DFT results

[r²SCAN, against HSE06's band edges] rock-salt barium oxide, As_i: donor ionization energy ΔE_D from the conduction band edge = 1.22 eV, acceptor energy level E_A measured from the top of the valence band = 2.11 eV, min(E_T − E_V, E_C − E_T) for the deepest defect level = 1.22 eV
[r2SCAN meta-GGA] (100) La5Au2 surface (C2/c): work function φ = 2.5 eV
[r2SCAN meta-GGA] 6H-perovskite Ba3CoIr2O9: E_f = -1.9 eV/atom
[the RPA on parting layers (on PBEsol's orbitals, with r²SCAN+rVV10's spacing and relaxation)] Mg2P2Se6 (R-3): exfoliation energy in the random phase approximation = 13.5 meV/Å^2
[r²SCAN+rVV10] Zr3GaN (Cmcm): bulk modulus = 157 GPa
[RPBE] MnWO4 (P2/c), (010) surface: E_ads(H) from RPBE = 0.87 eV
[HSE06 hybrid DFT] Zr2GaN (P63/mmc): calculated E_g = 0.0 eV
[r²SCAN+rVV10] InAlN2 (P3m1): bulk modulus = 171 GPa